DFT results

According to r2SCAN meta-GGA, Bi on Ti's site in anatase TiO2 (I41/amd) (charge +1) has a Bader partial charge q on one titanium atom lying 4.9 Å from the defect center of 2.33 e. According to r2SCAN+rVV10, Ti adatom on freestanding h-BN (monolayer) with a Stone-Wales bond-rotation defect (adsorption site on approach from below) (remark: the atom heals the defect) has a QTAIM charge of Ti of 0.91 e, a Hirshfeld spin moment of Ti of 1.89 μ_B, a total magnetic moment of 2 μ_B, a nearest-neighbour Ti–N distance of 2.18 Å and a nearest-neighbour Ti–B distance of 2.19 Å. According to r2SCAN on r2SCAN+rVV10 geometries, a surface Ti atom (bonded to 5 N, and to N of the adsorbate; 0.1 Å below the adsorbate-free surface's top heavy atom; one of 2 alike) beside intact adsorbed SiMe2(NMe2)2 on clean TiN(100) (areal coverage of 0.86 per square nanometer) (remark: the hole is probably overscreened in this small cell) has a final-state Bader charge of Ti, including the core-hole charge of 1.47 e. At the r2SCAN meta-GGA level, a Ti atom (bonded to 1 H at 1.85 Å and 5 N at 2.01 to 2.18 Å; bonded to the added H; in the electrode's outer plane) at interstitial H (1.7 Å into the monoclinic HfO2(010) from the electrode's outer plane) in a stack of monoclinic HfO2(010) between TiN(001) electrodes (remark: one small model of the interface; the stack has a lower, rebuilt form; includes a wider rearrangement of the stack; atoms move off their sites) shows a q_Bader(Ti) in the ground state of 1.77 e. According to r2SCAN on r2SCAN+rVV10 geometries, a surface Ti atom (bonded to 8 Si, and to Co of the adsorbate; level with the adsorbate-free surface's top heavy atom) beside reacted CoCp(CO)2 (split into C5H5Co (on Si and Ti), CO (on Ti) and CO (on Si and Ti)) on clean (001) face of TiSi₂ in the C54 structure (areal coverage of 0.64 per square nanometer) (remark: the thin slab distorts; the surface is metastable, as it has a lower form; other products may be lower) has a ground-state q_Bader(Ti) of 1.31 e and a final-state Bader charge of Ti, including the core-hole charge of 0.91 e. According to r2SCAN meta-GGA, Tiᵢ diffusion in cubic hafnium nitride (HfN) (Fm3̄m, No. 225) has a net atomic charge of Ti from Bader analysis, lowest-energy state of 0.99 e, a magnetic moment of Ti in the lowest-energy state of 0.0 μ_B, a relaxation volume in the lowest-energy state of 22.4 Å3, a shortest Ti-N distance in the lowest-energy state of 1.99 Å and a shortest Ti-Hf distance in the lowest-energy state of 2.13 Å. According to r2SCAN on r2SCAN+rVV10 geometries, a Ti atom (bonded to 4 Cl, and to 3 O of the surface) of intact adsorbed TiCl4 on hydroxylated α-Al2O3(0001), with 15.3 bridging OH per nm² (coverage 0.73 per nm²) (remark: less sure, as electrons probably drifted into a level that the hole pulls down) has a final-state Bader charge of Ti, including the core-hole charge of 1.86 e and a change in adsorbate Bader electron population from the ground state to the core-hole state (overestimates electron transfer) of 0.45. At the r2SCAN on r2SCAN+rVV10 geometries level, a Ti atom (bonded to 4 Cl, and to Ni of the surface) of intact adsorbed TiCl4 on bare NiAl(110) (coverage 1.08 per nm²) shows a ground-state q_Bader(Ti) of 1.70 e, a final-state Bader charge of Ti, including the core-hole charge of 1.33 e and a change in adsorbate Bader electron population from the ground state to the core-hole state (overestimates electron transfer) of 1.27. According to r2SCAN on r2SCAN+rVV10 geometries, a Ti atom (in I3Ti; bonded to 3 I, and to 3 Si of the surface) of reacted TiI4 (split into I3Ti (on Si) and I (on Si)) on clean (100) surface of silicon with p(2×2) ordering of buckled dimers (areal coverage of 0.85 per square nanometer) (remark: other products may be lower) has a ground-state q_Bader(Ti) of 1.40 e. At the r2SCAN on r2SCAN+rVV10 geometries level, a Ti atom (bonded to 3 N and 5 C) of gaseous (cyclopentadienyl)tris(dimethylamido)titanium (TiCp(NMe2)3) (free gas-phase molecule) shows a ground-state q_Bader(Ti) of 1.97 e and a final-state Bader charge of Ti, including the core-hole charge of 1.67 e. According to r2SCAN meta-GGA, Ti on Rh's site at the top of the slip by 1/6[11-2] on (111) in cubic Rh (Fm3̄m, No. 225) has a Q_Bader(Ti), site nearest the fault plane of 1.55 e, a dNN(Ti), site closest to fault plane of 2.612 Å, a Bader charge of Ti far from the fault of 1.55 e, a shortest interatomic distance to Ti at a site far from the fault of 2.669 Å and a relaxation volume far from the fault of 1.0 Å3. At the r2SCAN meta-GGA level, a Ti atom (bonded to 6 N at 2.07 to 2.16 Å; 4.3 Å into the electrode from the electrode's outer plane) in a stack of TiN(001)/amorphous ZrO₂/TiN(001) with an excess of 5.2 O atoms nm⁻² (remark: one small model of the interface) shows a q_Bader(Ti) in the ground state of 1.82 e.